Simulation summary

r²SCAN+rVV10 gives Im-3m Fe(100) on F-43m HfPdSn(100) a shortest nearest-neighbour distance across the interface of 2.58 angstrom and an interface dipole barrier of -0.323 eV.

r²SCAN+rVV10 predicts that R-3m PtCoO2(01-12) on I-42d AgGaTe2(101) has a shortest nearest-neighbour distance across the interface of 1.97 angstrom and an interface dipole barrier of 0.265 eV.